compound & space group & system & theory & remark & result \\
\hline
Sb-doped orthorhombic Pbcn Hf$_{0.5}$Zr$_{0.5}$O$_2$ with 6.25% of cation sites doped and charge-compensating O vacancies on 1.56% of O sites & - & fully relaxed, single Hf$_{15}$Zr$_{15}$Sb$_2$O$_{63}$ SQS & DFT-r2SCAN & not checked against measurements & total energy relative to the ferroelectric orthorhombic phase (Pca21) 52.5 meV per formula unit \\
gas-phase MoO$_2$I$_2$···AlH$_3$ adduct formed prior to ligand exchange to MoH(O)$_2$I and AlH$_2$I & - & calculated as a singlet & ωB97X-D3(BJ) & - & scissile Mo–I bond distance 2.57 Å; Mayer bond order of the reaction's scissile Mo–I bond 1.23; scissile Al–H bond distance 1.68 Å; Mayer bond order of the reaction's scissile Al–H bond 0.55; Mo–H distance (bond formed in the reaction) 2.08 Å; Mayer bond order of the new Mo–H bond made by the reaction 0.36 \\
SiMe3(NMe2) adsorbed on Ge(100)-(2×1), with one H on each dimer atom & - & coverage 0.78 per nm², intact & ωB97M-V//r2SCAN+rVV10 & not checked against measurements & electronic adsorption energy ΔE$_{ads}$, exothermic negative -0.53 eV \\
Mo(110) with half a monolayer of O adsorbed at three-fold hollows in a (2×1) pattern & - & N atom (bonded to 3 Si) of intact adsorbed trisilylamine, adsorbate coverage of 0.89 per nm² & PBEsol ΔSCF on r2SCAN+rVV10 geometries & its lab check passed, but had no case like this; at best metastable, as a reacted form is lower & N 1s XPS peak position on a Fermi-referenced binding-energy scale calibrated with one measured line 398.16 eV \\
Ni3P-type Ta$_3$Ge & - & relaxed using the r2SCAN functional & r2SCAN + Boltzmann transport with a constant relaxation time & this method missed its lab check on Hall coefficients for a constant mean free path & ordinary low-field Hall coefficient R$_H$ for B ∥ a at 295 K (negative for electrons) 6.22 ×10⁻¹⁰ m³/C; initial slope dρ_H/dB of the ordinary Hall resistivity at 295 K for B ∥ c (negative if electron-like) 3.16 ×10⁻¹⁰ m³/C; directional mean of the ordinary Hall coefficient for ω$_{cτ}$ ≪ 1 at 295 K (R$_H$ < 0 for electrons) 5.20 ×10⁻¹⁰ m³/C \\
gas-phase dissociative ionization e⁻ + Nb(OMe) → Nb + OCH3⁺ (rearranged) + 2 e⁻ & - & - & B2GP-PLYP-D3(BJ)//ωB97X-D3(BJ) & not checked against measurements & thermochemical threshold at 0 K 11.50 eV \\
amorphous indium gallium zinc oxide with an atomic ratio of In:Ga:Zn = 1:1:2 & - & O atom (bonded to 2 In and 2 Zn at 2.03 to 2.21 Å), defect-free quenched configuration #1 & r2SCAN with semicore states & such values missed their lab check; a learned potential made the glass & ¹⁷O QCC (C_Q) 4.47 MHz \\
a free-standing (01-12) film of 8 cation layers cut from α (corundum, R-3c) Al2O3 & - & indexed on a 4.8 × 4.8 × 13.0 Å cell, bare & r2SCAN+rVV10 & not checked against measurements; the k-mesh can miss a band edge & E$_{ea}$ relative to the bulk conduction-band edge (mean of both sides) 0.10 eV \\
amorphous indium gallium zinc oxide with an atomic ratio of In:Ga:Zn = 3:1:2 & - & In atom (bonded to 6 O at 2.14 to 2.38 Å), defect-free quenched configuration #7 & LAK on r2SCAN geometries & such values missed their lab check, which had only other elements; a learned potential made the glass & ¹¹⁵In C_Q -131 MHz \\
θ-CuAl2 & I4/mcm & Sc on Al's site & RPBE & not checked against measurements & relaxation volume 6.8 Å^3; rate of change of formation energy with (001) in-plane biaxial tensile strain 2 meV/%; ∂E$_{form}$/∂ε for [100] uniaxial loading with free lateral relaxation, tensile strain positive 1 meV/% \\
gas-phase dissociative ionization e⁻ + pyrrolidine → C4H8N (SMILES [CH]1CCCN1) + H⁺ + 2 e⁻ & - & - & r2SCAN-D4//ωB97X-D3(BJ) & - & thermochemical threshold at 0 K 17.18 eV \\
gas-phase reaction Hf(CH3O)(MeCp)2(CH3) + SiH3NHSiH3 → Hf(N(SiH3)2)(CH3O)(MeCp)(CH3) + MeCpH & - & second reactant: a molecular model of an imide bridge; surface modeled: silicon nitride; MeCpH: 1-methylcyclopentadiene & ωB97M-V//ωB97X-D3(BJ) & not checked against measurements & heat of reaction ΔH at 298 K 43.3 kJ mol⁻¹; reaction Gibbs free energy (T = 100 °C, p = 1 bar) 33.3 kJ mol⁻¹; reaction Gibbs free energy (T = 200 °C, p = 1 bar) 31.0 kJ mol⁻¹; reaction Gibbs free energy (T = 300 °C, p = 1 bar) 28.7 kJ mol⁻¹; reaction Gibbs free energy (T = 400 °C, p = 1 bar) 26.5 kJ mol⁻¹ \\
SiOCH model surface of methylated a-SiO$_2$ (2.8 Si-CH$_3$/nm², 1.4 OH/nm²) & - & bis(ethylcyclopentadienyl)ruthenium adsorbed on a full inhibitor layer of butyltrihydroxysilane (bound by Si(nBu)(OH)3 → SiC4H11O3* + H*; 2.8 per nm²), less one molecule per cell,, 1.45 nm² supercell & ωB97M-V//r2SCAN+rVV10 & not checked against measurements; one patch of a glass that a learned potential made; the slab may have a lower form & energy change on adsorption of the intact molecule (negative if bound) -1.03 eV \\
Sc-doped wurtzite AlN with Sc on 33.3% of cation sites & - & (0001) layer biaxially strained by -1%, one Al$_{32}$Sc$_{16}$N$_{48}$ quasirandom cell, no configurational averaging & DFT-PBEsol & not checked against measurements & static dielectric tensor component ε$_{11}$ = ε$_{22}$ at constant strain (3 ∥ c) 9.87; static dielectric constant along c at fixed strain 13.06 \\
one Al atom on suspended single-layer 1H-MoSe$_2$ with two adjacent Se2 double vacancies, each an empty column & - & - & r2SCAN+rVV10 & not checked against measurements; leaving the opening costs more & out-of-plane migration barrier through the layer, starting at the deepest site 0.26 eV \\
bulk ZnF$_2$ crystal & P42/mnm & etch reaction ZnF2(s) + HNMe2(g) → ZnF(NMe2)(g) + HF(g) & RPBE//r2SCAN+rVV10 & only r2SCAN+rVV10 has a lab check's verdict & overall reaction energy, normalized per atom removed 1.89 eV \\
the gas-phase reaction RuO4 + Si(OH)(OSiH3)3 → RuO3(OSi(OSiH3)3)(OH) & - & second reactant: a molecular model of a lone silanol; surface modeled: silica & transition-state theory with Eckart tunneling on r2SCAN-D4//ωB97X-D3(BJ) & not checked against measurements & base-10 logarithm of the limiting high-pressure rate constant k$_∞$ in cm³ molecule⁻¹ s⁻¹ at 100 °C -28.6; base-10 logarithm of the limiting high-pressure rate constant k$_∞$ in cm³ molecule⁻¹ s⁻¹ at 200 °C -25.8; base-10 logarithm of the limiting high-pressure rate constant k$_∞$ in cm³ molecule⁻¹ s⁻¹ at 300 °C -24.0; base-10 logarithm of the limiting high-pressure rate constant k$_∞$ in cm³ molecule⁻¹ s⁻¹ at 400 °C -22.7 \\
abstraction reaction Ta(CH$_3$)$_3$Cl$_2$ + SiH$_3$ → Ta(CH$_3$)$_3$Cl + SiH$_3$Cl in the gas phase & - & - & CCSD(T)//ωB97X-D3(BJ) & the same calculation in ωB97M-V missed its lab check on transition metals' reaction enthalpies; strong spin-orbit coupling is left out & heat of reaction ΔH at 298 K -24.4 kJ mol⁻¹ \\
Si & - & H on a lattice site ($\mathrm{H_{Si}}$) & DFT-HSE06 & this method missed its lab check on levels & ZPL (h⁺ capture at q = -1) 0.81 eV \\
coherent, periodic multilayer of rock-salt-type MgO and BeO with layers parallel to (111) & - & period of 5 + 1 cation planes, relaxed to zero stress, C2/m, pseudocubic frame with a ≤ b ≤ c, mechanically clamped single-domain response at 0 K & DFT (LDA) & not checked against measurements; r2SCAN+rVV10 misses the rise in permittivity seen in real (Be,Mg)O films & average total (electronic + ionic) dielectric constant 9.45; out-of-plane static dielectric constant 8.72; static dielectric tensor component ε$_{aa}$ 8.88; static ε$_r$ along b 8.99; static relative permittivity along the c axis 10.5 \\
RuCp(CO) adsorbed on Ru(0001) & - & - & rev-vdW-DF2 & - & d$_{min}$(Ru_ads-Ru_surf) 2.48 Å; shortest C–Ru bond length between adsorbate and surface 2.11 Å; shortest O–Ru bond length between adsorbate and surface 2.21 Å; d$_{max}$(Ru-C) within the adsorbate 2.27 Å; longest C-C bond length in the adsorbate 1.44 Å; d(C–O) in the adsorbate 1.25 Å \\
O vacancy at the 180° domain wall on (100) in polar orthorhombic (Pca2₁) HfO$_2$ & - & with the tetragonal pattern reversed and the polar layers in register, charge +2, defect at (0.25, 0.25, 0.25) of the non-polar parent's cell, 4-fold O site, one defect per 51 Å² of wall, wall moving with oxygen crossing the cation plane & PBEsol on r2SCAN+rVV10 geometries & not checked against measurements; the wall slides freely from some places; uncorrected for its images' field, which can attract the wall & highest overall energy barrier for domain-wall motion past the defect in the easier direction 0.443 eV; highest overall energy barrier for domain-wall motion past the defect in the harder direction 0.448 eV \\
the gas-phase dissociative ionization e⁻ + SiF2ClI → SiF2I + Cl⁺ + 2 e⁻ & - & - & ωB97M-V//ωB97X-D3(BJ) & not checked against measurements & thermochemical threshold at 0 K 17.82 eV \\
the gas-phase silylation ScBr3 + SiH4 → Sc(SiH3)Br2 + HBr & - & - & collision-limit rate theory on ωB97M-V//ωB97X-D3(BJ) & not checked against measurements; no saddle was found, and the real rate may be far lower & upper limit to log₁₀ k at 100 °C (high-pressure limit, k in cm³ molecule⁻¹ s⁻¹) -39.0; upper limit to log₁₀ k at 200 °C (high-pressure limit, k in cm³ molecule⁻¹ s⁻¹) -32.4; upper limit to log₁₀ k at 300 °C (high-pressure limit, k in cm³ molecule⁻¹ s⁻¹) -28.1; upper limit to log₁₀ k at 400 °C (high-pressure limit, k in cm³ molecule⁻¹ s⁻¹) -25.1 \\